First-principles data

When interstitial H atom in the vicinity of the a-Al2O3/a-InGaZnO4 interface (on the a-InGaZnO4 side, 2.1 Å from interface 1, bonds: 1 O at charge +1, 1 Zn at charge -1) is calculated with TASK (remark: one site in one model; one charge is only metastable; the same calculation in HSE06 missed its lab check), the ε(+1/0) − E_VBM, a-InGaZnO4 is 5.39 eV and the ε(+1/-1) − E_VBM, a-InGaZnO4 is 3.08 eV. We ran r²SCAN on the oxygen vacancy with adjacent nitrogen substitution (2 N for 2 O) close to the interface of amorphous SiO2 on amorphous InGaZnO4 (model 2) (2.3 Å into the a-InGaZnO4 from interface 1) (remark: one site in one model; the glass itself may hold the carrier; a nearby site is lower; a lower state of another sort isn't counted; the defect moves or rebonds away from this site; includes a wider rearrangement of the stack; an unsure charge correction; its depth differs with its charge; the same calculation in HSE06 missed its lab check) and found that its ε(+4/0) − E_VBM, a-InGaZnO4 is 1.46 eV.